First-principles data

formula  system  functional  remark  result
Ga–N bond cleavage in Ga(OH)2(H2O)-NHGa(OH)2(H2O) (a cluster model of GaN) by HF2⁻ in aqueous solution  with 3 more explicit water molecules and 1 mol dm⁻³ etchant, entering group attaches to the metal first, not the most favourable route found  LC-ωPBE-D3(BJ)/SMD//B3LYP-D4  this method missed its lab check; the metal has fewer neighbors than in many solids, so may react far more easily than its film; the metal may hold too few waters; ωB97M-V's barriers on metals are below measured ones; forms with a further bridge, which can be much lower, were left out  free energy of activation ΔG_act (25 °C, max. rise from reactants or any prior minimum) 65.1 kJ/mol
vacuum-separated HfO2 (011) slab containing 6 cation planes and constructed from the non-centrosymmetric orthorhombic structure (space group Pca2_1)  P ∥ c, F⁻(ads) on the P+ face and substitutional F_O on the P− face, 1 of each per 37 Å² cell  r2SCAN+rVV10  not checked against measurements  avg. F bond length (F CN = 2, negative polar face) 2.18 Å; average net Bader charge of F with 2 cation neighbors at the P− surface -0.78 e; avg. O bond length (O CN = 2, negative polar face) 2.02 Å; average net Bader charge of O with 2 cation neighbors at the P− surface -1.27 e; avg. O bond length (O CN = 3, negative polar face) 2.11 Å; average net Bader charge of O with 3 cation neighbors at the P− surface -1.31 e
pair of neutral Co and Bi atoms in vacuum  lowest unrestricted SCF solution located  scalar-relativistic MP2  less sure, as one determinant describes the pair poorly; unlike r2SCAN's  difference between the numbers of majority- and minority-spin electrons at 1.8 Å 4; difference between the numbers of majority- and minority-spin electrons at 2 Å 4
Al-substituted Si site in an a-SiO2 stack with W(110) electrodes on both sides and 1.8 more O per square nanometre  site in the amorphous SiO2 film with 4 O bonds, 3.0 Å from the electrode's outermost plane at interface 1, 8.8×10¹³ cm⁻²  DFT (r2SCAN)  one site in one model; includes another atom's leaving its site  Bader electrons gained by the electrode from the defect -0.50; nearest-neighbor distance of the Al atom, to O 1.72 Å; atoms-in-molecules (AIM) net charge on the aluminum atom 2.59 e
pristine (110) facet of W  ordered monolayer of the thiol C12H26S (R-SH → RS* + ½ H2, R = dodecyl), 4.72 molecules/nm², 1 per cell  rev-vdW-DF2  this kind of calculation missed its lab check  monolayer height, measured from the uncoated surface's highest atom to the molecules' highest atom with H omitted 14.8 Å
HfO2/nitrided SiO2/Si(001)  Si atom (bonded to 3 O at 1.62 to 1.69 Å and 1 N at 1.67 Å; at the SiO2/HfO2 interface nearest the channel's lower face) in a stack  r2SCAN ΔSCF on HSE06 geometries  atoms' shifts narrowly missed their lab check; one small model of the interface; the frozen core made Si's shifts 12% too large in test molecules  ΔEB(Si 2p) referenced to the average line position inside the silicon 3.31 eV
O vacancy holding two H in amorphous InGaZnO4 (cooled at 3 K/ps)  -  DD-PBE0  a learned potential made the glass; not checked against measurements; in r2SCAN it would probably ionise first at some sites  std. dev. of the lowest single-hop energy barrier over sites, H migration among metal sites, charge state 0 0.34 eV; standard deviation σ among sites of the smallest one-hop energy barrier for converting two metal-bonded hydrogen atoms into one metal-bonded hydrogen atom and a hydroxyl at charge 0 0.45 eV; between-site standard deviation of the lowest one-step barrier height ΔE‡ for converting a pair of M–H species to H2 (net charge 0) 0.16 eV
clean Mo(110) vs. methylated amorphous SiO2 as a proxy for SiOCH, with Si-CH3 and OH densities of 2.8 and 1.4 nm⁻²  initial uptake of bis(ethylcyclopentadienyl)ruthenium after the inhibitor acetic acid (100 Pa; a layer with a one-molecule gap in each cell wherever it stays, which leaves SiOCH with none), precursor pressure at the surface 10 Pa  transition-state theory on r2SCAN+rVV10 (no better than guessing on published processes)  this method missed its lab check on sticking probabilities; first steps on ideal surfaces, not a film's selectivity; one patch of a glass that a learned potential made; the limits are for a further step that takes 1 s or no time; the slab may have a lower form; this approach missed its lab check on selectivity; uptake on SiOCH may be too high  log10 uptake-rate ratio, Mo(110) over SiOCH, at 150 °C (lower bound) 18.3; upper bound on log10 of the uptake-rate ratio, Mo(110) to SiOCH, at 150 °C 22.2
the gas-phase reaction SiCl(CH3)3 + Si(OCH3)(OSiH3)3 → Si(CH3)3(OSi(OSiH3)3) + CH3Cl  second reactant: a molecular model of a methoxy group; surface modeled: silica  r2SCAN-D4//ωB97X-D3(BJ)  not checked against measurements  ΔH_rxn at 298 K -41.8 kJ/mol
a-InGaZnO (In:Ga:Zn = 2:3:1)  H atom (neighbours Ga at 1.60 Å (which has 3 O), In at 1.92 Å (5 O); nearest O at 2.41 and 2.51 Å) at an O vacancy holding two H (charge +2; as one H on metal and a hydroxyl; the missing O was bonded to 2 In, 1 Ga and 1 Zn; nearest metals Ga at 1.8 Å, In at 2.2 Å, Zn at 2.5 Å, In at 2.5 Å and In at 3.6 Å)  LAK on r2SCAN geometries  such values missed their lab check, which had only other elements; a learned potential made the glass  ²H NMR quadrupolar coupling parameter C_Q 0.106 MHz; quadrupole asymmetry parameter η 0.08
transition state in the aqueous cleavage of the Si-H bond of SiH(SiH3)2-H (a cluster model of silicon) by water  1 further explicit water, in pure water, direct path with no adduct; at this point: Si-O forms, Si-H breaks and 2 H transfers  ωB97M-V/SMD//B3LYP-D4  -  Si-H Wiberg bond order (bond to the leaving group) 0.45; IAO charge on the central Si atom 0.56 e; q_IAO(leaving H) -0.32 e; WBI(Si–O, forming) 0.59
bare cubic TaN(100), distorted  reaction Mo(CO)6 → Mo(CO)5* + CO*, surface cell area 1.54 nm²  optB88-vdW//r2SCAN+rVV10  r2SCAN+rVV10 missed its lab check on barriers; a structure isn't fully relaxed; its electronic state is in doubt; the ideal slab's distortion is peculiar to this cell; the saddle may be that of another motion  energy barrier with respect to the adsorbed state 0.50 eV; ETS − E(separated reactants) -2.52 eV